Calculations on Sr2BiGaTe5 (No. 36) with r²SCAN+rVV10 shifted to the HSE06 gap yield a calculated onset–gap separation (E_onset − E_gap) of 0.23 eV, a threshold energy for direct absorption of 10 per micrometer of 2.38 eV, an absorption coefficient at 589 nm from direct transitions of 8.1 per μm and a theoretical maximum power conversion efficiency of a 0.5 μm thick solar cell from direct absorption of 25.9 %.
With r²SCAN+rVV10, we obtain for Rb7AuO2I2 (No. 44) a Bader partial charge averaged over Rb sites of 0.78 e, a Bader partial charge averaged over Au sites of -0.82 e, a Bader partial charge averaged over O sites of -1.49 e and a Bader partial charge averaged over I sites of -0.82 e.
With HSE06, we obtain for Ba2CoNbO6 (No. 139) a calculated Eg of 2.59 eV.
With r²SCAN, we obtain for Ti2NbAu (No. 123) a rigidity modulus of 46.1 GPa, a Young's modulus (Y) of 125 GPa, a ν of 0.36, a mass per unit volume of 9.42 g/cc, a bulk modulus B of 149 GPa and a Ranganathan–Ostoja-Starzewski anisotropy index of 1.2.